{"formula": "Dy6IrO12", "sg": "R-3, #148", "xc": "DFT-HSE06", "remark": "4f levels left out", "calculated energy band gap [eV]": 2.1}
{"formula": "Ba6Te5Se", "sg": "C2/m, #12", "xc": "DFT-HSE06", "calculated energy band gap [eV]": 2.3}
{"formula": "CsRb2YCl6", "sg": "P2_1/c, #14", "xc": "DFT-HSE06", "calculated energy band gap [eV]": 6.6}
{"formula": "Y8Sb4AsSe3", "sg": "R-3m, #166", "xc": "r²SCAN+rVV10", "calculated energy band gap [eV]": 0.0}
{"formula": "CsCuC2", "sg": "P4_2/mmc, #131", "xc": "DFT-r2SCAN", "calculated energy band gap [eV]": 1.8}
{"formula": "Cu2CoTe3", "sg": "C2/m, #12", "xc": "DFT-r2SCAN", "calculated energy band gap [eV]": 0.0}
{"formula": "Rb2MgSe2", "sg": "Ibam", "xc": "DFT-HSE06", "calculated energy band gap [eV]": 3.2}
{"formula": "SrAg2Br4", "sg": "C2/m", "xc": "r²SCAN+rVV10", "calculated energy band gap [eV]": 2.6}
{"formula": "BaAgPb2F8", "sg": "P-1", "xc": "DFT-HSE06", "calculated energy band gap [eV]": 2.5}
{"formula": "Rb6BrF5", "sg": "C2/m, #12", "xc": "DFT-HSE06", "calculated energy band gap [eV]": 6.3}
{"formula": "boron trioxide (B2O3)", "sg": "R-3c, #167", "xc": "DFT-HSE06", "calculated energy band gap [eV]": 6.6, "lab value": "B2O3 (α, hexagonal, P3121): band gap = 9.0 eV"}
{"formula": "V5Ru6Si", "sg": "P2/m, #10", "xc": "DFT-r2SCAN", "calculated energy band gap [eV]": 0.0}